Calculated properties

DFT-PBEsol gives neutral He_i in monoclinic CaPdAs2 in P21/m, #11 (32-atom cell, from the pure elements) a ΔEf of 1.1 eV. AM05 predicts that neutral V_Se in tetragonal Ga2SSe2 in I41md, #109 (30-atom cell, from the pure elements) (remark: doubtful: it includes the strain energy of another functional's geometry) has a ΔEf of 2.0 eV. HSE12s gives Ga_Al (site 4 of 5) in trigonal Ag2Cu5Al5 in P3m1, #156 (20% Ga) a density of states within about 0.4 eV of the Fermi energy of 0.261 states/eV per atom. DFT-r2SCAN gives orthorhombic V3CuAg in Fmm2, #42 a crystal density of 7.867 g/cc, an average nearest-neighbour interatomic distance of 2.568 Å, an average bond length from Cu to its 14 closest atoms of 2.793 Å and an average bond length from Ag to its 14 closest atoms of 2.844 Å. DFT-PBEsol gives tetragonal V4CrMn3 in P4/mmm, #123 a C33 of 496.9 GPa, a C44 of 76.12 GPa, a Poisson's ratio (Voigt–Reuss–Hill average) of 0.315, a polycrystalline longitudinal sound velocity of 7.311 km s⁻¹, a shear sound speed (polycrystalline) of 3.803 km s⁻¹ and an elastic Debye temperature θD of 560.5 K. rVV10 predicts that As_Ta in 2H-tantalum disulfide in P63/mmc, #194 (1 in 8) has a substitutional energy of 4.1 eV. vdW-DF2 predicts that a (110) surface slab of SrMgLaIn (about 14 Å thick, with Hg for the outermost In) has a workfunction of 3.3 eV. r2SCAN+D3(BJ) gives the (100) tetragonal ZrIn2Al surface in I4/mmm, #139 (4.1 Å film) (remark: doubtful) a density of states within about 0.2 eV of the Fermi energy of 0.766 states/eV per atom. PET-OMat-S (machine-learned potential) gives monoclinic MnNiSeS3 in Cm, #8 (remark: doubtful: it includes the strain energy of another functional's geometry) a ΔHf of -0.4 eV per atom. DFT-PBEsol predicts that the (0001) rhombohedral cobalt(III) selenide surface in R-3c, #167 (5.2 Å film) has a net magnetization of 0.3 μB/atom. DFT-r2SCAN predicts that the (11-20) trigonal InAl3PAs3 surface in P3m1, #156 (4.0 Å film) has an E_vac − E_CBM of 3.6 eV. SevenNet-l3i5 (machine-learned potential) gives the (010) monoclinic SrCuBiS3 surface in P21/m, #11 (7.9 Å film) a surface energy γ of 0.4 J/m2. DFT-r2SCAN gives cubic TaNiCuZn in F-43m, #216 a lattice parameter along the a axis of 5.945 Å. DFT-HSE06 predicts that the (010) surface of W7Ag in Cmmm (8.9 Å film) has a density of states within about 0.2 eV of the Fermi energy of 0.583 states/eV per atom. DFT-PBEsol gives neutral V_S (4-fold site) in cubic Bi5S8 in F-43m, #216 (26-atom cell) a density of states within about 0.4 eV of the Fermi energy of 0.027 states/eV per atom. DFT-r2SCAN predicts that Pd_Mg (site 1 of 2) in trigonal magnesium orthosilicate in P-3m1, #164 (1 in 8) has a substitutional energy of 6.0 eV.